DFT results

With DD-PBE0 on HSE06 geometries, we obtain for P substituting for O (P_O) in bixbyite In2O3 (+2 charge state, S = 1/2, symmetry close to C1) (remark: this charge is never the stable one) a net spin on all the In atoms of 0.09 electrons, a net spin on all the O atoms of 0.32 electrons and a net spin on all the P atoms of 0.60 electrons.